When the elementary step PO(ads) → O(ads) + P(ads) on the Si-terminated (011) surface of MnP-type RhSi (axes b < a < c) is calculated with rev-vdW-DF2, the O-P distance in the transition state (breaking bond) is 2.64 Å, the magnitude of the transition state's imaginary frequency (rigid slab) is 149 cm-1, the net Bader charge on the adsorbate in the transition state is -1.22 e and the zero-point correction to the forward barrier is -0.03 eV.